Calculated properties

Ru(CH2CHCH2)(ad) + H(ad) → Ru(ad) + CH3CHCH2(ad) on Ru(0001) was studied in rev-vdW-DF2 (remark: this method puts whole depositions too far uphill), where its reaction energy with each species adsorbed separately equals 0.31 eV.
An H atom (neighbours Zn at 1.75 Å (which has 4 O), In at 1.85 Å (4 O); nearest O at 2.37 and 2.67 Å) at interstitial H (charge -1; as H on metal; nearest metals Zn at 1.8 Å, In at 1.8 Å, In at 2.6 Å, In at 3.2 Å and Ga at 3.3 Å) in amorphous InGaZnO4 (a-InGaZnO4) was studied in HSE06 on r2SCAN geometries (remark: such values missed their lab check, which had only other elements; a learned potential made the glass; usually not the lowest form at this charge; includes a lasting rearrangement of the glass), where its ²H quadrupolar coupling constant (C_Q) equals 0.049 MHz and its electric field gradient asymmetry parameter equals 0.66.
the reaction SiF2BrI(g) + e⁻ → SiF2Br⁺(g) + I(g) + 2e⁻ was studied in B2GP-PLYP-D3(BJ)//ωB97X-D3(BJ) (remark: not checked against measurements), where its thermodynamic threshold (T = 0 K) equals 11.58 eV.
The band of the bend of OH bonded to Si (mixed with the Si-O stretch of OH bonded to Si; one mode per cell) at the reacting site after the step O-H* + O-SiCl3* → (O)2SiCl2* + HCl (earlier: SiCl4 binds at O-H and loses Cl as HCl) on amorphous SiO2 with 4.1 OH/nm² (slab model with a cell area of 1.5 nm²) was studied in DFT-PBEsol (remark: not checked against measurements; one small patch, and a learned potential made the glass; the product may have lower forms; rough, from few k-points), where its total in-plane IR intensity per cell (both components added) equals 350 km/mol.
A Zn atom (with a share of the trapped electrons; neighbours O at 1.88 and 1.94 Å; nearest metal In at 2.60 Å; 4.47 Å from the defect) at interstitial H (charge -1; as a hydroxyl; nearest metals Zn at 2.5 Å, In at 2.8 Å, In at 2.8 Å, Ga at 3.0 Å and Ga at 3.1 Å) in amorphous In-Ga-Zn oxide (In:Ga:Zn = 4:1:1) was studied in DFT-r2SCAN (remark: such values missed their lab check; a learned potential made the glass; it may ionize in a larger cell; metals trap two of the electrons, and in HSE06 such forms are almost never as stable as charge +1), where its QCC C_Q for Zn-67 equals 47.3 MHz and its electric field gradient asymmetry parameter equals 0.38.
the gas-phase dissociation SiMe3(OMe)⁺ → SiMe2(OMe) + CH3⁺ was studied in ωB97M-V//ωB97X-D3(BJ) (remark: not checked against measurements), where its ΔE of dissociation at 0 K equals 4.59 eV.
The reaction O-[C2H6ClSi]* + MoO2Cl2 → O-MoOCl2(O[C2H6ClSi])* at a full inhibitor layer of dichlorodimethylsilane (bound by SiMe2Cl2 + H* → SiC2H6Cl* + HCl; 3.6 per nm²), less one molecule per cell, on amorphous Al2O3 with 7.2 OH per nm² (1.11 nm² cell) was studied in r2SCAN+rVV10 (remark: one patch of a glass that a learned potential made; the slab has a lower form), where its shorter active Si-O distance in the transition state equals 1.73 Å, its reacting Si-O distance at the transition state (longer of two) equals 2.14 Å and its transition-state Mo–O distance (reacting atoms) equals 1.96 Å.
A full inhibitor layer of aniline (bound by aniline + Cl* → C6H6N* + HCl) on Si(100)-(2×1), with one Cl on each dimer atom (1.18 nm² cell, 3.4 molecules per nm²) was studied in r2SCAN+rVV10 (remark: this method missed its lab check on layers' densities and losses; this layer may not form), where its mean ΔE_rxn per molecule equals 0.17 eV and its reaction energy for refilling the vacancy left by the most weakly bound molecule equals -0.01 eV.
Within PBEsol on r2SCAN+rVV10 geometries, an unsupported (001) nanosheet comprising 6 cationic layers of m-HfO2 (P21/c) (2×1 cell, bare, doped with 1 Si for Hf per 53 Å² cell, dopants in the second cation layer) (remark: the same calculation in r2SCAN+rVV10 missed its lab check) is found to have a segregation energy E_seg with respect to the middle of the film (negative values favor segregation) of -0.423 eV per Si.
La on Hf's site in monoclinic HfO2 [P21/c] (net spin 1 μB at charge 0 and 0 μB at charge -1) was studied in HISS (remark: such values missed their lab check), where its Franck–Condon energy EFC in final charge state 0, from the ground-state geometry of initial charge state -1 equals 1.29 eV, its Huang–Rhys factor for lattice relaxation after the charge-state change -1 → 0, evaluated in charge state 0 equals 39, its energy of the effective phonon mode at charge 0, 1D configuration coordinate for the 0/-1 transition equals 28 meV, its Franck–Condon energy EFC in final charge state -1, from the ground-state geometry of initial charge state 0 equals 1.73 eV, its Huang–Rhys factor for lattice relaxation after the charge-state change 0 → -1, evaluated in charge state -1 equals 52 and its energy of the effective phonon mode at charge -1, 1D configuration coordinate for the 0/-1 transition equals 29 meV.
Within ωB97M-V//ωB97X-D3(BJ), the gas-phase dissociation TiF(OH) → TiF + OH (remark: not checked against measurements) is found to have a bond dissociation energy (BDE) at 0 K of 5.19 eV.
Within CCSD(T)//PBE0-D3(BJ), the gas-phase reaction [Ir(CO)4]2 → 2 Ir(CO)4 (remark: not checked against measurements; the dimer is a loose pair) is found to have an enthalpy of dissociation at 298 K of 198.0 kJ mol⁻¹.